{"compound": "orthorhombic ordered Si0.5Ge0.5", "space_group": "Pmm2", "system": "+3% (001) biaxial strain, out-of-plane dimension fixed", "method": "PBE", "energy relative to the unstrained cell [meV/atom]": 20.44, "mean in-plane stress, positive in tension [GPa]": 4.626}